Computed values

| Crystal | Space group | System | Theory | Remark | Result |
|---|---|---|---|---|---|
| (11-20)-oriented CoCuNi<sub>2</sub> surface | #166 | 4.9 Å film | r²SCAN+rVV10 | - | electronic density of states near the Fermi level (within about 0.2 eV) 0.791 states/eV per atom; degree of spin polarisation around E<sub>F</sub> -61.64 %; maximum local spin moment 2.113 μB |
| LaGa2Ge2 | P-3m1 | - | DFT-HSE06 | - | electronic density of states near the Fermi level (within about 0.2 eV) 0.313 states/eV per atom |
| TaPd3 | Pmmn | (100) surface, 6.8 Å film | DFT-r2SCAN | - | electronic density of states near the Fermi level (within about 0.2 eV) 0.435 states/eV per atom |
| (110)-oriented PtTa surface | #123 | 17.8 Å film | DFT-PBEsol | - | electronic density of states near the Fermi level (within about 0.2 eV) 0.691 states/eV per atom |
| (001)-oriented Ca<sub>8</sub>Y surface | #139 | 10.9 Å film | DFT-PBEsol | doubtful | electronic density of states near the Fermi level (within about 0.2 eV) 1.419 states/eV per atom |
| (11-20)-oriented ordered Zr<sub>0.75</sub>Ti<sub>0.25</sub>As surface | #156 | 5.6 Å film | DFT (LDA) | - | electronic density of states near the Fermi level (within about 0.2 eV) 0.552 states/eV per atom |
| (110)-oriented CN<sub>2</sub>NbTi<sub>2</sub> surface | #107 | 4.3 Å film | DFT-PBEsol | - | electronic density of states near the Fermi level (within about 0.2 eV) 0.413 states/eV per atom |
| HfTe<sub>6</sub>TiZr | #8 | - | rev-vdW-DF2 | - | electronic density of states near the Fermi level (within about 0.2 eV) 0.373 states/eV per atom |
| (100)-oriented BaPdSn<sub>3</sub> surface | #107 | 7.3 Å film | vdW-DF-cx | - | electronic density of states near the Fermi level (within about 0.2 eV) 0.533 states/eV per atom |
| MnCo2Al | Fm-3m | (110) surface, 9.9 Å film | DFT-HSE06 | - | electronic density of states near the Fermi level (within about 0.2 eV) 0.225 states/eV per atom; degree of spin polarisation around E<sub>F</sub> 28.21 %; maximum local spin moment 3.888 μB |
| (010)-oriented GaLa<sub>2</sub>Ni<sub>2</sub> surface | #15 | 11.0 Å film | DFT-PBEsol | - | electronic density of states near the Fermi level (within about 0.2 eV) 0.826 states/eV per atom |
| (001)-oriented Fe<sub>4</sub>Ni<sub>7</sub>Pd surface | #2 | 18.4 Å film | WC | - | electronic density of states near the Fermi level (within about 0.2 eV) 0.992 states/eV per atom; degree of spin polarisation around E<sub>F</sub> -68.38 %; maximum local spin moment 3.015 μB |
| TiMo2Al2 | - | (100) film, about 10 Å thick (on the ordered crystal's own axes), with Ge for the outermost Al | optB88-vdW | - | electronic density of states near the Fermi level (within about 0.2 eV) 0.779 states/eV per atom |
| (11-20)-oriented Co<sub>2</sub>Hf<sub>3</sub>NiSi<sub>3</sub> surface | #156 | 5.9 Å film | DFT-PBEsol | - | electronic density of states near the Fermi level (within about 0.2 eV) 0.848 states/eV per atom |
| (110)-oriented PtRhW surface | #107 | 9.7 Å film | r²SCAN+rVV10 | - | electronic density of states near the Fermi level (within about 0.2 eV) 0.992 states/eV per atom |
| AsNTi<sub>2</sub> | #160 | - | SCAN+rVV10 | - | electronic density of states near the Fermi level (within about 0.2 eV) 0.195 states/eV per atom; mean carrier speed at the Fermi energy 3.851 10⁵ m/s |